1. aluminum(III) oxide (Al2O3), PKA on the Al sublattice, corundum structure, bonded to 6 O, 190-atom cell at 0 K, kicked about 3° off [000-1], 61° from pointing at a bonded neighbour, on a line that passes 0.2 Å from the Al atom 3.8 Å ahead, one trajectory after a recoil of 15.7 eV: HSE06 on r²SCAN geometries (remark: not checked against measurements) energy stored in the relaxed damage 2.23 eV
2. cubic diamond (carbon), substitutional Be complexed with substitutional Mg, charge +1, spin 1/2, about Cs symmetry, nucleus: Mg with 1 Be at 1.91 Å and 8 C at 2.02 to 2.58 Å, part of the defect, 2.02 Å from the atom with the most spin: HSE quadrupole coupling eQVzz/h of ²⁵Mg -17.4 MHz, field-gradient asymmetry η 0.30, net spin on the atom (in its Voronoi cell) 0.053 electrons, net s spin on the atom (in its PAW sphere) -0.001 electrons, net p spin on the atom (in its PAW sphere) 0.018 electrons, net d spin on the atom (in its PAW sphere) 0.017 electrons
3. 3C-gallium monophosphide, Ga-site Rh, in its lowest form at each charge: DD-r²SCAN (remark: the spin is unsure; not checked against measurements) lowest principal value of the elastic dipole (positive if it expands the crystal) (charge 0) -8.3 eV, middle principal value of the elastic dipole (positive if it expands the crystal) (charge 0) -7.7 eV, highest principal value of the elastic dipole (positive if it expands the crystal) (charge 0) 6.5 eV
4. the reaction cyclo[C(CH3)(SiCl3)CHCHCHCH]* → cyclo[C(CH3)(SiCl2)CHCHCHCH]* + Cl* on Si-terminated ZrSi2(021) (axes c < a < b): r²SCAN+rVV10//rev-vdW-DF2 (remark: the same calculation in rev-vdW-DF2 missed its lab check) activation barrier from the adsorbed reactant 1.40 eV, energy of the transition state relative to the gas-phase reactant 0.15 eV